Formula, Symmetry, Case, Functional, Remark, Result
SiSe, Cmc21, (010) surface, r2SCAN+D4, -, ionization energy 4.91 eV
Al₄TiO₈, C2/m, -, "r2SCAN, from the elastic constants", -, longitudinal sound speed of a polycrystal 9.55 km/s; shear sound speed of a polycrystal 5.40 km/s; Debye temperature from the elastic constants 816 K
Ba₃Sn₂, P4₃2₁2, -, "derived from AMSET without the carriers' screening of phonons (r2SCAN's bands fitted to HSE06's, with spin-orbit coupling), and from the phonons' Boltzmann equation (r2SCAN+rVV10)", -, peak figure of merit with holes at 900 K for the lattice scaled from 300 K 1.034
KGdThTe₆, Amm2, -, r2SCAN+rVV10, -, net moment 0.00 μB/atom
CdZnTe2, I-42d, -, HSE06+D3, -, calculated band gap 2.00 eV
double perovskite Ba2ScTaO6, Fm-3m, (110) surface, DFT (r2SCAN), -, surface energy 1.48 J/m2
CaPdSn2, Cmcm, -, DFT (r2SCAN), -, density 6.86 g/cm³; energy above competing phases -10 meV/atom; cohesive energy 3.86 eV/atom; states at Fermi level 0.31 per eV per atom
Ti₃SnO, Pm-3m, -, r2SCAN+rVV10, -, density 6.26 g/cm³; energy above competing phases 92 meV/atom; cohesive energy 5.51 eV/atom; states at Fermi level 0.74 per eV per atom
ZrSnTe₄, P2/m, -, DFT (r2SCAN), -, density 5.84 g/cm³; energy above competing phases 81 meV/atom; cohesive energy 3.57 eV/atom; states at Fermi level 0.33 per eV per atom
MgHg₂Se₃, Imm2, -, r2SCAN's bands fitted to HSE06's (with spin-orbit coupling), -, "band gap of the bands used, in HSE06 with spin-orbit coupling 0.88 eV"
YS₂ (yttrium disulfide), Immm, -, DFT (r2SCAN), -, energy of formation -1.98 eV/atom
CuCrF6, R-3, -, "HSE06 with independent particles, at long wavelengths", -, long-wave birefringence by independent particles on HSE06's bands 0.227; long-wave refractive index by independent particles on HSE06's bands 2.33
Zr₃SiO₈, I-42m, -, "G0W0 from r2SCAN, with spin-orbit coupling where it matters, averaged at 300 K, over all directions", -, mean hole mass by G0W0 2.98 mₑ
Sr₂Au₅Zn₅, Cmmm, (111) face, DFT (r2SCAN), -, surface energy 0.84 J/m2
TmTaB₄, P6/mmm, -, "r2SCAN, for the best-conducting or the mean polarisation", above a zero of ε1 at 0.99 eV that is too damped to count, energy of the lowest plasmon for the best-conducting or the mean polarisation 21.42 eV
ZrFeCo, Imma, (110) surface, DFT (r2SCAN), -, work function 3.79 eV